DFT results

CaNi3CuB (P6/mmm), Zn substituting for Cu, 1 in 6 by HSE06 -> density of states within about 0.4 eV of the Fermi energy 0.256 states/eV per atom